Calculated properties

crystal	symmetry	system	theory	result
CoMgY4	F-43m	-	DFT-r2SCAN	energy of formation -0.1 eV per atom
Ni2SrSb2	I4/mmm	-	DFT-r2SCAN	volume 21 Å³ per atom
GaCaP	Pnma	-	DFT-r2SCAN	volume 22 Å³ per atom
GaHg2CuS4	I-4	-	Boltzmann equation in r²SCAN	share of the lattice thermal conductivity that is tunnelling between modes at 300 K by the Boltzmann equation in r2SCAN 11.52 %; ratio of the lattice thermal conductivity in r2SCAN at 300 K in the best direction to that in the worst 1.03; lattice thermal conductivity in r2SCAN at 300 K in the worst direction 0.87 W/(m K); mean width of the phonons, as a share of their frequency, in r2SCAN at 300 K 3.7 %; mean lattice thermal conductivity at 300 K by the Boltzmann equation in r2SCAN 0.89 W/(m K)
Cu15Rh2Sr2	R-3m	(10-11) slab	DFT-r2SCAN	surface energy 1.2 J/m²
CuTmSe2	P3m1	-	r²SCANh	volume 22 Å³ per atom
pilsenite (Bi4Te3)	-	-	vdW-DF3-opt2	net moment 0.0 μB per atom
V2Sc3Si3	P63/mcm	-	DFT-r2SCAN	bulk modulus 101 GPa
Cu2Se3	Pmma	-	DFT-r2SCAN	energy of formation -0.1 eV per atom
CaSrSi	Pnma	(001) slab	DFT-r2SCAN	surface energy 0.7 J/m²
La2InSb4	P-4m2	-	r²SCAN+rVV10	density 6.80 g/cm³; energy above competing phases 18 meV/atom; cohesive energy 4.10 eV/atom; states at Fermi level 0.25 per eV per atom
CdCaSeS	P3m1	-	DFT-r2SCAN	volume 28 Å³ per atom
PdCd6O8	Fm-3m	-	DFT-r2SCAN	shear modulus 50 GPa; Young's modulus 132 GPa
Zr3InH2	P4/mmm	-	r²SCAN, from the Fermi surface	mean plasma frequency 3.61 eV
Zr2Se3S3	Pm	gap: own, wavelength: 589, thickness: 500	r²SCAN+rVV10 with independent particles and r²SCAN+rVV10's gap, at long wavelengths	long-wave refractive index by independent particles 3.01; long-wave birefringence by independent particles 0.365
Al3Zr5N	P63/mcm	(10-10) slab	DFT-r2SCAN	surface energy 1.7 J/m²